First-principles data

At the r²SCAN+rVV10 level, AlInAgLiSe4(1 0 1) surface (I-4) shows an E_surf of 0.53 J/m². At the DFT (r2SCAN) level, PtOsZr2Sb2(1 0 2) surface (I-42d) shows an E_surf of 1.71 J/m². According to DFT (PBEsol), In4AuPt3Mg4Li4(1 1 1) surface (P-43m) has an E_surf of 0.96 J/m². According to DFT (r2SCAN), ZrHfN(3 1 0) surface (Cmmm) has an E_surf of 1.98 J/m². According to DFT (r2SCAN), Al2Cr3Ge4(1 3 0) surface (C2) has an E_surf of 1.13 J/m². According to r²SCAN+U, MnNi3O4(2 0 1) surface (Cmmm) has an E_surf of 1.01 J/m². At the DFT (r2SCAN) level, the (20-1) surface of Sc6O5 (C2/m) shows an E_surf of 1.34 J/m². According to r²SCAN+rVV10, Mo3WAs8Te8(01-13) surface (P3m1) (remark: may be polar) has an E_surf of 0.58 J/m².